DFT results

With GGA-PBE, we obtain for TmPrFe4Co13 (R3m) a lattice constant a of 8.355 Å and a c-axis length of 12.23 Å.
Calculations on SrCaRu2O6 (Amm2) (-2% uniaxial strain along [010]) with GGA-PBEsol yield a lattice constant a of 7.327 Å, a unit-cell edge length b of 3.117 Å, a c-axis length of 9.886 Å, a ρ of 6.264 g cm⁻³, a mean nearest-neighbour distance of 2.062 Å and a minimum first-shell coordination distance d_min of O of 1.936 Å.
With PBE+U, we obtain for EuCr4Al8 (I4/mmm) a lattice constant a of 9.035 Å and a c-axis length of 5.066 Å.
With GGA-PBE, we obtain for GaSc4Al2N7 (I4mm) (biaxially strained by +1.5% in the (110) plane) a lattice constant a of 3.137 Å, a c-axis length of 30.63 Å, a ρ of 4.425 g cm⁻³, a mean nearest-neighbour distance of 2.099 Å, a minimum first-shell coordination distance d_min of N of 1.986 Å and a longest N bond length in the first coordination shell of 2.413 Å.
With GGA-PBEsol, we obtain for ordered SnS0.5Se0.5 (Pmm2) (-1% uniaxial strain parallel to [010]) a lattice constant a of 4.138 Å, a unit-cell edge length b of 5.797 Å, a c-axis length of 4.175 Å, a ρ of 5.777 g cm⁻³, a mean nearest-neighbour distance of 2.850 Å and a minimum first-shell coordination distance d_min of S of 2.798 Å.
Measurements on LaHg2 (P6/mmm) find a = 4.948, c = 3.633 Å (AlB2 type, structure type tentative, X-ray diffraction). Calculations on LaHg2 (P6/mmm) with GGA-PBE yield a lattice constant a of 5.085 Å, a c-axis length of 3.620 Å, a ρ of 11.06 g cm⁻³, a mean nearest-neighbour distance of 3.107 Å, a minimum first-shell coordination distance d_min of La of 3.449 Å and a longest La bond length in the first coordination shell of 3.620 Å.
Measurements on Si3N4 (P63/m) find a = 7.606 Å (β) and a density of 3.2 g/cm³ (β, whisker). Calculations on beta-Si3N4 with r²SCAN yield a lattice constant a of 7.604 Å, a c-axis length of 2.905 Å, a ρ of 3.202 g cm⁻³, a mean nearest-neighbour distance of 1.731 Å, a minimum first-shell coordination distance d_min of Si of 1.729 Å and a longest Si bond length in the first coordination shell of 1.736 Å.
Calculations on AgBiNH (R3m) with rev-vdW-DF2 yield a lattice constant a of 3.357 Å, a c-axis length of 19.54 Å, a ρ of 8.670 g cm⁻³ and a mean nearest-neighbour distance of 2.119 Å.
In the lab, ZnS (F-43m) shows a = 5.42 Å (β) and a density of 4.09 g/cm³ (β, 300 K). Calculations on zinc-blende ZnS (F-43m) with GGA-PBE yield a lattice constant a of 5.452 Å, a ρ of 3.995 g cm⁻³ and a mean nearest-neighbour distance of 2.361 Å.
Calculations on Ga2PSb (P-4m2) with GGA-PBE yield a lattice constant a of 4.138 Å, a c-axis length of 5.885 Å, a ρ of 4.815 g cm⁻³ and a mean nearest-neighbour distance of 2.497 Å.
With GGA-PBE, we obtain for ZrTaCoSi2 (I-4m2) a lattice constant a of 3.811 Å, a c-axis length of 11.03 Å, a ρ of 8.027 g cm⁻³, a mean nearest-neighbour distance of 2.509 Å, a minimum first-shell coordination distance d_min of Co of 2.487 Å and a longest Co bond length in the first coordination shell of 2.695 Å.
With GGA-PBEsol, we obtain for Zn2TiSnO6 (R3) (+0.5% uniaxial strain parallel to [0001]) a lattice constant a of 5.183 Å, a c-axis length of 13.89 Å, a ρ of 6.064 g cm⁻³, a mean nearest-neighbour distance of 1.954 Å, a minimum first-shell coordination distance d_min of Zn of 1.966 Å and a longest Zn bond length in the first coordination shell of 2.237 Å.